Task: estimate the DFT (r2SCAN) result for KNa4Ca4(AsO4)4F (I4/m, tetragonal).
Answer: modulus of rigidity (G) 32 GPa and elastic modulus (E) 82 GPa